First-principles data

Task: estimate the r2SCAN+rVV10 result for a C atom (in C4H10GaO3; bonded to 2 H, C and Ga) of the adsorbed product of the step O-GaEt2* + O3 → O-GaEt(OOOEt)* (earlier: GaEt3 binds at O-H and loses Et as C2H6) on (101) surface of α-cristobalite SiO2 with a single-silanol density of 4.9 nm⁻² (coverage 0.61 per nm²) (remark: the product may have lower forms).
Answer: C–H bond length 1.09 angstrom, r(C-C) 1.53 angstrom, C–Ga bond length 1.94 angstrom and vertical offset Δz from the highest non-H atom of the pre-adsorption surface 2.3 angstrom

Task: estimate the r2SCAN+rVV10 result for a C atom (in C7H11HfN; bonded to H, 2 C and Hf; one of 5 alike) of the adsorbed product of the step O-H* + O-Hf(C5H5)(NMe2)2* → (O)2Hf(C5H5)(NMe2)* + HNMe2 (earlier: HfCp(NMe2)3 binds at O-H and loses NMe2 as HNMe2) on non-crystalline HfO2 carrying 6.7 OH per nm² of surface (coverage 0.84 per nm²) (remark: one small patch, and a learned potential made the glass; the product may have lower forms).
Answer: C–H bond length 1.08 angstrom, minimum C–C bond length 1.41 angstrom, longest C-C bond distance 1.42 angstrom, C–Hf bond length 2.55 angstrom and vertical offset Δz from the highest non-H atom of the pre-adsorption surface 1.2 angstrom